compound & symmetry & case & theory & remark & result \\
\hline
Si-O bond breaking by H2O2(aq), without O-O scission, in SiO2 modeled as a Si(OSiH3)F2-OSiH3 cluster & - & explicit solvation by 3 further H2O, 1 mol dm⁻³ etchant, associative mechanism as an alternative to the lowest route found & LC-ωPBE-D3(BJ)/SMD//B3LYP-D4 & this method missed its lab check & ΔG‡(25 °C, largest rise from reactants or any earlier minimum) 84.4 kJ mol⁻¹ \\
gaseous Pt(CO)2(PH3)⁺ & - & doublet, cation of: dicarbonyl(phosphine)platinum & ωB97X-D3(BJ) & - & ZPE 1.203 eV \\
gaseous AlBr3(NH3) & - & - & PBE0-D3(BJ) & - & total dipole moment 5.93 D; HOMO energy, E_HOMO -7.89 eV; calculated H-L gap 6.68 eV; zero-point vibrational energy (ZPVE) 113.2 kJ mol⁻¹; standard absolute molar entropy, 298 K 399 J/(mol K); harmonic wavenumber of the strongest infrared band 1288 cm⁻¹ \\
gaseous Re(O)H & - & name: hydridooxorhenium & ωB97M-V//ωB97X-D3(BJ) & a ground state's spin is unsure & ΔE_elec (quintet − triplet) 0.09 eV \\
interface formed by two C54-structured TiSi2 (001) surfaces separated by a layer of boron (6.8 atoms/nm²) & - & bottom first and top last, parallel alignment of close-packed rows, a-axis shortest, c-axis longest & DFT-r2SCAN & this method missed its lab check; an idealized interface; the parted faces rebuild; a lower structure may exist & separation energy per unit area at the weakest plane 3.19 J m-2 \\
an isolated pair of neutral O and Rb atoms & - & lowest electronic state found, spin-unrestricted & scalar-relativistic r2SCAN & - & net unpaired electron count at an internuclear distance of 0.15 Å 3; net unpaired electron count at an internuclear distance of 0.2 Å 3; net unpaired electron count at an internuclear distance of 0.25 Å 1; net unpaired electron count at an internuclear distance of 0.3 Å 1; net unpaired electron count at an internuclear distance of 0.35 Å 1; net unpaired electron count at an internuclear distance of 0.4 Å 1 \\
Ni2Al3 & No. 164 & C diffusing interstitially, fast-diffusion direction, parallel to the (001) plane & r2SCAN+rVV10 + harmonic transition-state theory on rescaled r2SCAN geometries and vibrations & not checked against measurements & log₁₀[D(100 °C)/(m² s⁻¹)] -13.2; log₁₀[D(400 °C)/(m² s⁻¹)] -10.2; log₁₀[D(800 °C)/(m² s⁻¹)] -8.7; diffusion activation energy Q (from the slope of the Arrhenius plot at 400 °C) 0.51 eV; common logarithm of the diffusion frequency factor D₀ in m²/s at 400 °C -6.4 \\
AlN(0001) surface terminated by NH2 on three quarters of the top Al and by NH3 on the remaining quarter & - & reaction N-H* + Ru(dmbd)(CO)3 → N-Ru(CO)3(dmbd·H)* (Ru(dmbd)(CO)3 = tricarbonyl(2,3-dimethylbutadiene)ruthenium), 1.00 nm² periodic slab model & HSE06-D3(BJ)//r2SCAN+rVV10 & not checked against measurements; includes a surface proton's move; the polar slab has an unscreened field & energy of the adsorbed products relative to the separated reactants 1.88 eV \\
CH3CH(CH3)NCH(ads) → CH3CH(CH3)N(ads) + CH(ads) on mixed-terminated (Al/Ni) NiAl(110) & - & - & rev-vdW-DF2 & not checked against measurements & reaction energy with each species adsorbed separately -0.19 eV \\
CO2* → CO* + O* on Mo(110) precovered with 6.2 O/nm² & - & periodic surface cell of 1.12 square nanometres & rev-vdW-DF2 & not checked against measurements & reaction energy with each species adsorbed separately -1.51 eV \\
amorphous oxide with a metal composition of In:Ga:Zn = 1:2:1 & - & O atom (bonded to 3 In and 1 Zn at 1.98 to 2.27 Å), defect-free, melt-quenched sample 1 & r2SCAN with semicore states & such values missed their lab check; a learned potential made the glass & ¹⁷O quadrupolar coupling constant C_Q -1.46 MHz \\
deprotonation of [TiF2(OH)2(H2O)2] to [TiF2(OH)3(H2O)]⁻ and H⁺ in aqueous solution & - & - & r2SCAN-D4/SMD//B3LYP-D4 with no outer waters and a literature proton hydration energy & the same calculation in ωB97M-V/SMD missed its lab check; the method's mean absolute error on like measurements is 4.0 log units & −log₁₀ K_a (T = 25 °C) 7.8 \\
H interstitial near the amorphous ZrO2/amorphous Al2O3 interface & - & depth of 2.2 Å in amorphous Al2O3 from interface 1, 1 O neighbor(s) in charge state +1, 1 Al neighbor(s) in charge state -1 & DFT-HSE06 & one site in one model; the H stays a proton, with its electrons on the stack's own atoms & net spin polarization N↑ − N↓ in charge state 0 1 μB; distance from the H atom to its nearest bonded neighbor, O, in the 0 charge state 1.011 angstrom; intrinsic atomic orbital (IAO) partial charge of H in charge state 0 0.38 e; largest atomic Hirshfeld spin population, on Zr, charge state 0 0.34 μB \\
one Mo adatom on 2% biaxially tensile-strained free-standing monolayer 1H-MoS2 with two S vacancies, one on each face, as near as they can be & - & saddle-point geometry for through-sheet diffusion & r2SCAN+rVV10 & - & deformation energy of the sheet 2.86 eV \\
one adsorbed N atom on an Cu(100) substrate & - & - & r2SCAN+rVV10 & - & shortest distance to an Cu atom at the most stable adsorption site 1.89 angstrom; adatom z coordinate at its ground-state site, with the clean surface's topmost atom at z = 0 0.45 angstrom; Bader charge in the most favourable adsorption site -1.18 e; abs(μ_spin) on the adatom (Hirshfeld, lowest site) 0.00 μB \\
gas-phase reaction Y(OEt)3 + H2O → Y(OH)(OEt)2 + EtOH & - & - & ωB97M(2)//PBE0-D3(BJ) & not checked against measurements; the saddle lies below the separated products; the reactants first form a complex; the barrier from the reactants' complex may be much higher & enthalpy of activation at 298 K (one step, relative to separated reactants) -76.3 kJ mol⁻¹ \\
OH⁻ attack on the H-rich nitride or polysilazane model cluster SiH2(NH2)-NHSiH3 in water with rupture of the Si–N bond & - & 3 additional explicit H₂O, etchant at 1 mol L⁻¹, associative reaction path & ωB97M-V/SMD//B3LYP-D4 & this method missed its lab check & free energy of the pre-reaction complex with respect to the isolated reactants at 25 °C 33.0 kJ mol⁻¹; Gibbs energy of activation for TS1 measured from the separated reactants (Si-O formation and H transfer, 25 °C) 49.5 kJ mol⁻¹; free energy of the adduct intermediate relative to the isolated reactants at 25 °C 11.2 kJ mol⁻¹; free energy at 25 °C of the transition state TS2 for Si–N cleavage with 2-fold H transfer relative to the reactants at infinite separation 48.8 kJ mol⁻¹; free energy of the product complex with respect to the isolated reactants at 25 °C -26.5 kJ mol⁻¹ \\
Si–O bond cleavage in Si(OH)2F-OSiH3 (SiO2 cluster model) by HF2⁻ and NH4⁺ in aqueous solution & - & 3 additional explicit water molecules, 1 M preassociated etchant, associative pathway & PBE0-D3(BJ)/SMD//B3LYP-D4 & this method missed its lab check & ΔG‡(25 °C, largest rise from reactants or any earlier minimum) 43.9 kJ mol⁻¹; log10 of the pseudo-first-order Eyring rate constant per bond in s⁻¹ at 25 °C and 1 mol/L preassociated etchant 5.1 \\
gas-phase dissociative ionization e⁻ + AlHEt → AlEt⁺ + H + 2 e⁻ & - & - & ωB97M-V//ωB97X-D3(BJ) & not checked against measurements & thermochemical onset at 0 K 9.31 eV \\
SiF3CH3* dissociation to CH3* + SiF3* on Si-terminated WSi2(112) (tetragonal phase) & - & - & harmonic transition-state theory on r2SCAN+rVV10//rev-vdW-DF2 & the same calculation in rev-vdW-DF2 missed its lab check on barriers & log10(k_f/s⁻¹) at 200 °C -4.6; log10(k_f/s⁻¹) at 300 °C -1.8; log10(k_f/s⁻¹) at 400 °C 0.2; log10(k_rev/s⁻¹) at 300 °C, per site at unit coverages -10.5; log10 γ at 300 °C, γ = reaction probability per gas-surface collision -14.7 \\
clean (101)-oriented anatase-type TiO2 surface & - & surface Ti atom (bonded to 5 O, and to Br of the adsorbate; 0.5 Å below the adsorbate-free surface's top heavy atom) beside reacted HBr (split into Br (on Ti) and H (on O)), adsorbed at an areal density of 0.86/nm² & r2SCAN+rVV10 & other products may be lower & shortest Ti-O bond distance 1.81 angstrom; longest Ti–O bond length 2.11 angstrom; Ti–Br bond length to the adsorbate 2.48 angstrom \\
the gas-phase dissociation InCpMe2⁺ → InMe2 + Cp⁺ & - & - & ωB97M-V//ωB97X-D3(BJ) & not checked against measurements & dissociation energy at 0 K 3.48 eV \\
scission of surface-bound COH into surface-bound OH and a carbon adatom on the Si termination of Mo3Si(110) & - & - & harmonic transition-state theory on r2SCAN+rVV10//rev-vdW-DF2 & the same calculation in rev-vdW-DF2 missed its lab check on barriers & log10(k_f/s⁻¹) at 200 °C 3.6; log10(k_f/s⁻¹) at 300 °C 5.2; log10(k_f/s⁻¹) at 400 °C 6.2; log10(k_rev/s⁻¹) at 300 °C, per site at unit coverages 0.5 \\
ZnO & - & Nb_Zn center, at chemical potentials of 0 eV (Nb) and 0 eV (Zn) with respect to the elemental reference phases & r2SCAN with HSE06 band edges & an unsure finite-size correction; not checked against measurements & defect formation energy of the +3 charge state for E_F at the valence band edge -7.19 eV; formation energy (E_F = E_g/2) -3.38 eV \\